DFT results

At the r2SCAN+rVV10 level, the reaction 1/2 Cl2(g) → Cl(surface) on initially clean Cu(100) after adsorption of 11.8 Cl atoms per nm² (cell area 1.01 nm²) (remark: this method missed its lab check; a rebuilt layer, which a real surface needn't reach) shows an integral reaction energy at this coverage, averaged from zero coverage of -1.86 eV and a mean reaction energy between 7.9 nm⁻² and this coverage of -0.74 eV. At the hybrid DFT (HSE06) level, lanthanum- and aluminum-doped Pca2_1 Hf0.5Zr0.5O2 with the two dopants on 3.12% and 3.12% of the cation sites respectively and 1.56% of the O sites vacant for charge compensation (fully relaxed (zero stress), one Hf15Zr15LaAlO63 SQS realization, single ferroelectric domain, Voigt axes 1 ∥ long lattice vector and 3 ∥ P counted from fluorite) (remark: not checked against measurements) shows a second-order elastic constant C44 of 91 GPa, a second-order elastic constant C55 of 82 GPa and a second-order elastic constant C66 of 115 GPa. According to LC-ωPBE-D3(BJ)/SMD//B3LYP-D4 with no outer waters, the binding of CN⁻ to [Fe(CN)3(H2O)3] in water to give [Fe(CN)4(H2O)2]⁻ and H2O (ligand, in any protonation state: cyanide) (remark: the same calculation in ωB97M-V/SMD missed its lab check; the method's mean absolute error on like measurements is 8.8 log units) has a log10 K_assoc at T = 25 °C of 16.6. According to CCSD(T)//ωB97X-D3(BJ), the gas-phase dissociative ionization e⁻ + W(CO)(NO) → W(NO) + CO⁺ + 2 e⁻ (remark: not checked against measurements; some of this molecule's thresholds have a large triples correction; spin-contaminated; a ground state's spin is unsure) has a reaction threshold energy from thermochemistry at 0 K of 15.64 eV. At the rev-vdW-DF2 level, the surface reaction C2H4* + O* ⟶ CH2CH* + OH* on the Mo(321) slab shows a r(C···H) of the scissile bond in the transition structure of 1.55 angstrom, a H-O separation at the saddle point for the nascent bond of 1.25 angstrom, a ν‡ (magnitude of the imaginary frequency, fixed slab) of 1492 cm⁻¹, a net Bader charge on the adsorbate in the activated complex of -1.83 e and a ΔE_ZPE‡ for the forward reaction of -0.13 eV. At the r2SCAN+rVV10 level, a slab model of the monoclinic Hf0.5Zr0.5O2 (-111) surface (P21/c, free-standing, 2 cation layers) (cations ordered in alternating Hf and Zr planes, 4 H2O per surface, in-plane cell area 44 Å²) (remark: not checked against measurements) shows an E_form from bulk monoclinic P21/c and free molecular H2O at 0 K of -274.1 meV per cation. According to RPBE//r2SCAN+rVV10, the reaction Zn(NH2)* + F* → Zn vacancy + ZnF(NH2)(g) at a top Zn atom (originally bonded to 4 F and 1 O) on fluorinated wz-ZnO(10-10), 11.9 F nm⁻² (cell area 1.34 nm²) (remark: not checked against measurements; the surface is metastable, as it has a lower form) has an E_des(etch product) of 1.84 eV. According to DFT (r2SCAN), the γ-line for a rigid shift of 1/2[1-10] on the (111) plane of Ge [Fd-3m] (cut through the narrowly spaced double layer, i.e. the glide set) (remark: not checked against measurements) has a γus (normal relaxation only) of 3643 mJ/m², a position of the unstable stacking fault as a fraction of the slip vector (normal relaxation only) of 0.5 and a τ_max (relaxed only along the normal) of 38.33 GPa. At the r2SCAN + Boltzmann transport with a constant mean free path level, CaGaN [P4/nmm] (r2SCAN structure) (remark: not checked against measurements) shows a relative resistivity change in a transverse magnetic field (orbital effect, averaged over three axes, B times mean free path of 100 T nm) of 0.44 %, a relative resistivity change in a transverse magnetic field (orbital effect, averaged over three axes, B times mean free path of 1000 T nm) of 23 %, an orbital LMR at B × MFP = 100 T nm (mean of three axes) of 0.12 % and an orbital LMR at B × MFP = 1000 T nm (mean of three axes) of 3.4 %. According to PBEsol + Landauer transport, interstitial carbon at an asymmetric 64° grain boundary in hexagonal close-packed ruthenium, boundary planes (8 -9 1 12)/(3 2 -5 -18) (MLIP stability rank 78/106 (rank 1 most stable), solute coverage 0.8 atoms/nm²) (remark: the same calculation in r2SCAN missed its lab check on pure metals' clean boundaries; it moved off that site as it relaxed) has a segregation-induced change in GB specific resistance of 0.057 fΩ m², a resistance–area product (RA) of 0.748 fΩ m², an average probability that an electron coming from the (8 -9 1 12) grain is reflected of 55.3 %, an average probability that an electron coming from the (3 2 -5 -18) grain is reflected of 57.1 % and an area-normalized Landauer conductance of 0.7514 ×10¹⁵ S/m². According to DFT (r2SCAN), polar orthorhombic (Pca21) Hf0.5Zr0.5O2 with C on 6.25% of the cation sites (stress-free, one quasi-random Hf15Zr15C2O64 cell, uniform polarization reversal with oxygen crossing the cation planes, through Pbcm) (remark: the same calculation in r2SCAN+rVV10 missed its lab check; real films switch at far lower fields) has a forward-switching intrinsic Ec, from the steepest gradient of the energy–polarization path of 28.9 MV/cm and an Ec (intrinsic, max. path slope, backward) of 47.5 MV/cm. At the LC-ωPBE-D3(BJ)/SMD//B3LYP-D4 with no outer waters level, the aqueous conversion of [TeO(OH)2(H2O)] (seesaw, singlet) to [Te(OH)4] (seesaw, singlet) (balanced by liquid water) (remark: not checked against measurements) shows a standard Gibbs energy change (ΔG°, 25 °C) of 0.2 kJ/mol. According to HSE06 on r2SCAN+rVV10 geometries, 2H-MoTe2 (space group P63/mmc) doped with 1.6×10²¹ cm⁻³ tantalum occupying 12.5% of the molybdenum sites (layered crystal in bulk form, neutral dopant superlattice, r2SCAN+rVV10 cell parameters of the undoped host, SOC excluded) (remark: not checked against measurements; the sampled k-points may miss some valleys) has a hole Fermi energy (Ev − EF) with the acceptors replaced by host atoms and their holes compensated by jellium of 0.252 eV. At the DFT (r2SCAN) level, a Ga atom (with a share of the trapped electrons; neighbours O at 1.83, 1.88 and 1.88 Å; nearest metal In at 2.74 Å; 6.31 Å from the defect) at interstitial H (charge -1; as a hydroxyl; nearest metals In at 2.7 Å, In at 2.8 Å, In at 2.8 Å, Ga at 2.8 Å and Ga at 2.9 Å) in amorphous InGaZnO4 of low density (4.75 g/cm³) (remark: such values missed their lab check; a learned potential made the glass; it may ionize in a larger cell; metals trap two of the electrons, and in HSE06 such forms are almost never as stable as charge +1; includes a lasting rearrangement of the glass) shows a gallium-71 quadrupolar coupling C_Q of -20.9 MHz and an asymmetry parameter η of the electric field gradient tensor of 0.62. According to DD-PBE0, an interstitial O2 molecule in amorphous In-Ga-Zn oxide (In:Ga:Zn = 10:1:1) (at a site beside a void where it rests at charge 0 as a triplet O2 molecule, with O bonded to In at 2.64 Å, and O bonded to no metal, Fermi level at the conduction band minimum, against O2 gas) (remark: a learned potential made the glass; not checked against measurements, and a related check on crystals missed; without dispersion; one site in one model) has a defect formation energy E^f[X^q] for q = 0 of 1.43 eV and a defect formation energy E^f[X^q] for q = -1 of 0.64 eV. At the PBE0-D3(BJ)//ωB97X-D3(BJ) level, the gas-phase ion-pair formation e⁻ + GaCl3(py) → GaCl2(py)⁺ + Cl⁻ + e⁻ (py: pyridine) (remark: not checked against measurements) shows a reaction threshold energy from thermochemistry at 0 K of 6.96 eV.